{"formula": "Ba2LuBiO6", "sg": "Fm-3m", "xc": "r²SCAN", "density [g/cm³]": 8.07, "energy above competing phases [meV/atom]": -95, "cohesive energy [eV/atom]": 5.45}